- monoclinic La6Sb5As [C2/m]: r²SCAN+rVV10 theoretical E_gap 0.00 eV
- tetragonal Al4CON2 [I-42m]: HSE06 theoretical E_gap 3.02 eV
- monoclinic K2SbBr5 [C2]: HSE06 theoretical E_gap 2.33 eV
- triclinic V2MgO2F6 [P1]: HSE06 theoretical E_gap 2.74 eV
- hexagonal La2O2S: GW (G0W0@r²SCAN) theoretical E_gap 4.68 eV
- cubic ScCu6O8Cl [Fm-3m]: HSE06 theoretical E_gap 0.00 eV
- triclinic KC2O2N5 [P-1]: HSE06 theoretical E_gap 3.43 eV
- orthorhombic ZrK2S3 [Cmcm]: HSE06 theoretical E_gap 2.49 eV
- tetragonal Pu3BiK4O12 [I4/mmm]: HSE06 theoretical E_gap 1.80 eV
- monoclinic V2CoS6 [C2/m]: HSE06 theoretical E_gap 0.00 eV
- monoclinic Ga2Te3 [P21/c]: HSE06 theoretical E_gap 1.56 eV [lab value: Ga2Te3 (sphalerite, F-43m): band gap 1.35 eV (298 K)]
- triclinic VHg2CsCl8 [P-1]: HSE06 theoretical E_gap 3.01 eV
- Li4GeIrO6 [C2]: HSE06 theoretical E_gap 1.60 eV
- monoclinic AlGa3Ir2Sc2 [Cm]: r2SCAN theoretical E_gap 0.00 eV
- DyTeI [Pmmn]: HSE06 (remark: 4f levels left out) theoretical E_gap 1.99 eV
- hexagonal AgDyGe [P-62m]: HSE06 (remark: 4f levels left out) theoretical E_gap 0.00 eV